Calculated properties

ωB97X-V gives the reactant complex of the gas-phase abstraction Ru(chd)(CO)3 + OH → Ru(cyclo[CH2CHCHCHCHCH])(CO)3 + H2O (doublet; chd: 1,3-cyclohexadiene) a Ru-O distance (additional bond between the two reactants) of 2.00 Å, a Ru-O Mayer bond order (additional bond between the two reactants) of 0.85, a total Hirshfeld charge on the first reactant's atoms of 0.30 e and a net spin population on the first reactant's atoms of 0.90.
ωB97X-D3(BJ) predicts that the reactant complex of the gas-phase reaction Ru(C6H6) + Si(OH)3(Si(OH)3) → Ru(Si(OH)3)2(C6H6) (triplet; second reactant: a molecular model of an oxygen vacancy, which is an Si-Si bond; surface modeled: silica) has a Ru-O distance (additional bond between the two reactants) of 2.27 Å, a Ru-O Mayer bond order (additional bond between the two reactants) of 0.24, a total Hirshfeld charge on the first reactant's atoms of 0.07 e and a net spin population on the first reactant's atoms of 1.70.
ωB97X-D3(BJ) gives the gas-phase reaction Ru(cyclo[CHCHCHCHN])(EtCp) + Si(OH)4 → Ru(OSi(OH)3)(EtCp) + cyclo[CHCHCHCHNH] (second reactant: a molecular model of a silanol, in a model with no Si-H; surface modeled: silica) (remark: the new group bends back onto the metal, which a surface may not allow) a Ru-O distance (new bond in the first product) of 2.04 Å, a Ru-O Mayer bond order (new bond in the first product) of 0.49 and a Hirshfeld charge on the Ru in the first product of 0.37 e.
ωB97X-D3(BJ) predicts that the transition state of the gas-phase ligand exchange Ru(acac)2(CO)2 + Si2H6 → RuH(acac)(CO)2 + CH3C(O)CHC(CH3)OSiH2SiH3 (singlet path; acac: acetylacetonate) has a Ru-O distance (breaking bond) of 2.10 Å, a Ru-O Mayer bond order (breaking bond) of 0.21, a Si-H distance (breaking bond) of 1.77 Å, a Si-H Mayer bond order (breaking bond) of 0.38, a Ru-H distance (forming bond) of 1.63 Å and a Ru-H Mayer bond order (forming bond) of 0.57.
ωB97X-V predicts that the gas-phase reaction RuO4 + HOSiH2OSiH2OH → RuO3(OSiH2OSiH2OH)(OH) (second reactant: a molecular model of a pair of neighbouring silanols; surface modeled: silica) (remark: the new group bends back onto the metal, which a surface may not allow; a species has a lower, rearranged form) has a Ru-O distance (new bond in the product) of 1.98 Å, a Ru-O Mayer bond order (new bond in the product) of 0.69, a H-O distance (shorter new bond in the product) of 0.96 Å, a H-O Mayer bond order (shorter new bond in the product) of 0.92, a H-O distance (longer new bond in the product) of 0.97 Å and a H-O Mayer bond order (longer new bond in the product) of 0.93.
ωB97X-D3(BJ) gives gaseous RuOBr3 (name: tribromooxoruthenium) a Ru-O distance of 1.619 Å, a shortest Ru-Br distance (center to ligand) of 2.326 Å, a longest Ru-Br distance (center to ligand) of 2.344 Å, a smallest Br-Ru-Br angle of 96 degrees, a largest Br-Ru-Br angle of 112 degrees and a smallest Br-Ru-O angle of 109 degrees.
ωB97X-D3(BJ) gives gaseous RuO2Br⁺ (triplet, cation of: bromodioxoruthenium) (remark: a ground state's spin is unsure) a Ru-O distance (center to ligand) of 1.626 Å, a Ru-Br distance of 2.286 Å, a Br-Ru-O angle of 114 degrees and a O-Ru-O angle of 128 degrees.
ωB97X-D3(BJ) predicts that gaseous RuO2I2⁻ (doublet, anion of: diiododioxoruthenium) has a Ru-O distance (center to ligand) of 1.695 Å, a Ru-I distance (center to ligand) of 2.572 Å, a I-Ru-I angle of 94 degrees, a smallest I-Ru-O angle of 109 degrees, a largest I-Ru-O angle of 110 degrees and a O-Ru-O angle of 121 degrees.
ωB97X-D3(BJ) predicts that the gas-phase reaction Ru(EtCp)(dmpd) + Si(OH)(NH2)3 → Ru(OSi(NH2)3)(EtCp) + Hdmpd (second reactant: a molecular model of a silanol on nitride; surface modeled: silicon nitride; Hdmpd: 2,4-dimethyl-1,3-pentadiene, dmpd: 2,4-dimethylpentadienyl) (remark: the new group bends back onto the metal, which a surface may not allow) has a Ru-O distance (new bond in the first product) of 2.02 Å, a Ru-O Mayer bond order (new bond in the first product) of 0.55 and a Hirshfeld charge on the Ru in the first product of 0.34 e.
ωB97X-D3(BJ) predicts that the transition state of the gas-phase silylation Ru(acac)2(CO)2 + Si2H6 → Ru(SiH3)(acac)(CO)2 + SiH3OC(CH3)(CHC(CH3)(O)) (singlet path; acac: acetylacetonate) has a Ru-O distance (breaking bond) of 2.05 Å, a Ru-O Mayer bond order (breaking bond) of 0.92, a Si-Si distance (breaking bond) of 2.68 Å, a Si-Si Mayer bond order (breaking bond) of 0.37, a Ru-Si distance (forming bond) of 2.46 Å and a Ru-Si Mayer bond order (forming bond) of 0.64.
ωB97X-D3(BJ) predicts that gaseous RuO2I⁻ (singlet, anion of: iododioxoruthenium) has a Ru-O distance (center to ligand) of 1.667 Å, a Ru-I distance of 2.604 Å, a I-Ru-O angle of 111 degrees and a O-Ru-O angle of 139 degrees.
ωB97X-D3(BJ) gives gaseous Ru(OAc)3 (name: tris(acetato)ruthenium) a Ru-O distance (center to ligand) of 2.065 Å, a smallest O-Ru-O angle of 63 degrees and a largest O-Ru-O angle of 167 degrees.
ωB97X-D3(BJ) gives gaseous Ru(acac)2 (name: bis(acetylacetonato)ruthenium) a Ru-O distance (center to ligand) of 2.012 Å, a smallest O-Ru-O angle of 88 degrees and a largest O-Ru-O angle of 180 degrees.
ωB97X-D3(BJ) gives the reaction of RuCl4 with CH3OH to form Ru(CH3O)Cl3 and HCl in the gas phase (remark: a ground state's spin is unsure) a Ru-O distance (new bond in the first product) of 1.80 Å, a Ru-O Mayer bond order (new bond in the first product) of 1.03 and a Hirshfeld charge on the Ru in the first product of 0.57 e.
ωB97X-D3(BJ) gives gaseous Ru(O)H⁻ (triplet, anion of: hydridooxoruthenium) (remark: a ground state's spin is unsure) a Ru-O distance of 1.686 Å, a Ru-H distance of 1.631 Å and a H-Ru-O angle of 114 degrees.